First-principles data

Zr₂Ni [I4/mcm], external pressure of 4 GPa
functional: DFT (PBEsol)
lowest zone-center optical phonon frequency (negative if imaginary): 130.6 1/cm

CdO [P4₂/mnm]
functional: DFT (PBEsol)
lowest zone-center optical phonon frequency (negative if imaginary): 24.50 1/cm

PtPdSi [F-43m]
functional: DFT-LDA
lowest zone-center optical phonon frequency (negative if imaginary): 187.1 1/cm

NiAl₂ [Immm], -1.6% (001) biaxial strain
functional: DFT (PBEsol)
lowest zone-center optical phonon frequency (negative if imaginary): 215.4 1/cm

Mo4Se5Te3 [Pm], -1.5% biaxial strain in the (001) plane
functional: PBE+D3(BJ)
lowest zone-center optical phonon frequency (negative if imaginary): 29.92 1/cm

Sr₂BiTaO₆ [P4/mmm]
functional: BLYP
lowest zone-center optical phonon frequency (negative if imaginary): -235.6 1/cm

Ge₂Si [Imm2], external pressure of 8 GPa
functional: GFN1-xTB (tight binding)
lowest zone-center optical phonon frequency (negative if imaginary): 53.61 1/cm

ScCa₂TaO₆ [Pmm2]
functional: MACE-MPA-0 (machine-learned potential)
lowest zone-center optical phonon frequency (negative if imaginary): 66.99 1/cm

NiAs-type AuSn, shear strain of +1.5% between the [0001] and [11-20] directions
functional: DFT (PBEsol)
lowest zone-center optical phonon frequency (negative if imaginary): 53.35 1/cm

Nb₃Mo₃PtAl [Pmm2]
functional: PET-MAD-S 1.6 (machine-learned potential)
lowest zone-center optical phonon frequency (negative if imaginary): 109.3 1/cm

cubic SrTiO₃, -1.5% strain along [001], no Poisson relaxation
functional: PET-OMat-S (machine-learned potential)
lowest zone-center optical phonon frequency (negative if imaginary): -126.7 1/cm

Mg₂PI [P3m1]
functional: DFT (PBEsol)
lowest zone-center optical phonon frequency (negative if imaginary): 50.92 1/cm